DFT results

| Crystal | Space group | Method | Result |
|---|---|---|---|
| triclinic Pd8AuSi2 | P1 | r²SCAN | Fermi-level density of states g(EF) in the presence of SOC 0.40 per eV per atom |
| CaIr2Ge2 | I4/mmm | r²SCAN | Fermi-level density of states g(EF) in the presence of SOC 0.25 per eV per atom |
| tetragonal RuPt | P4/nmm | r²SCAN | Fermi-level density of states g(EF) in the presence of SOC 0.89 per eV per atom; E_coh (SOC) 5.65 eV per atom |
| monoclinic Ba4AmRu3O12 | C2/m | r²SCAN | Fermi-level density of states g(EF) in the presence of SOC 0.26 per eV per atom |
| GaBi3 | Pm-3m | r2SCAN+rVV10 | Fermi-level density of states g(EF) in the presence of SOC 0.60 per eV per atom |
| hexagonal Ti10Si3Sb3 | P-62m | r²SCAN | Fermi-level density of states g(EF) in the presence of SOC 0.76 per eV per atom |
| tetragonal Hf3Ru2Cu | P4/mmm | r²SCAN | Fermi-level density of states g(EF) in the presence of SOC 0.49 per eV per atom; E_coh (SOC) 6.30 eV per atom |
| TaNb2Sn | Ama2 | r²SCAN | Fermi-level density of states g(EF) in the presence of SOC 1.20 per eV per atom |
| CoPtN | R-3m | r²SCAN | Fermi-level density of states g(EF) in the presence of SOC 0.27 per eV per atom; E_coh (SOC) 4.85 eV per atom |
| tetragonal Ca2MnPt4Ge3 | P-4m2 | r²SCAN | Fermi-level density of states g(EF) in the presence of SOC 0.52 per eV per atom |
| tetragonal Pd5Pt4Ge4 | I4/m | r²SCAN | Fermi-level density of states g(EF) in the presence of SOC 0.28 per eV per atom |
| orthorhombic RbGdAgTe3 | Cmcm | r2SCAN+rVV10 | Fermi-level density of states g(EF) in the presence of SOC 0.62 per eV per atom |